DFT results

first transition state in the aqueous oxidation of the Si-Si bond of SiH2F-SiH3 (a cluster model of silicon) by H2O2 with NH3, 3 further explicit waters, etchant at 1 mol/L, its parts already together, multistep oxidation; at this point: Si-O forms and 2 H transfers; ωB97M-V/SMD//B3LYP-D4; Si-Si Wiberg bond order (bond to the leaving group): 0.95; net atomic charge of the silicon centre from intrinsic atomic orbitals: 0.90 e; IAO charge on the leaving Si: 0.33 e; Wiberg bond order of the Si–O bond being formed: 0.29
first transition state in the aqueous cleavage of the Si-Si bond of Si(SiH3)3-SiH3 (a cluster model of silicon) by acid hydrolysis with H3O⁺, 3 further explicit waters, etchant at 1 mol/L, dissociative path; at this point: Si-Si breaks and 2 H transfers; ωB97M-V/SMD//B3LYP-D4; Si-Si Wiberg bond order (bond to the leaving group): 0.49; net atomic charge of the silicon centre from intrinsic atomic orbitals: -0.04 e; IAO charge on the leaving Si: 0.60 e
second transition state in the aqueous cleavage of the Si-Si bond of SiH(OH)-SiH2 in the ring SiH(OH)(SiH2)5 (a cluster model of amorphous silicon) by OH⁻, 3 further explicit waters, etchant at 1 mol/L, associative path; at this point: Si-Si breaks; ωB97M-V/SMD//B3LYP-D4; Si-Si Wiberg bond order (bond to the leaving group): 0.32; net atomic charge of the silicon centre from intrinsic atomic orbitals: 1.12 e; IAO charge on the leaving Si: -0.24 e
the intermediate in the aqueous cleavage of the Si-Si bond of SiH(OH)-Si on an edge of a ten-atom cage cut from silicon and capped with H, as on a (100) face (a cluster model of silicon) by HF with H3O⁺, 3 further explicit waters, etchant at 1 mol/L, its parts already together, associative path; at this point: adduct; ωB97M-V/SMD//B3LYP-D4; Si-Si Wiberg bond order (bond to the leaving group): 0.79; net atomic charge of the silicon centre from intrinsic atomic orbitals: 0.92 e; IAO charge on the leaving Si: -0.13 e; Si-F Wiberg bond order (new bond): 0.32
first transition state in the aqueous oxidation of the Si-Si bond of Si(OH)3-Si(OH)3 (a cluster model of silicon) by peracetic acid, 3 further explicit waters, etchant at 1 mol/L, multistep oxidation; at this point: Si-O forms; ωB97M-V/SMD//B3LYP-D4; Si-Si Wiberg bond order (bond to the leaving group): 0.80; net atomic charge of the silicon centre from intrinsic atomic orbitals: 1.42 e; IAO charge on the leaving Si: 1.50 e; Wiberg bond order of the Si–O bond being formed: 0.07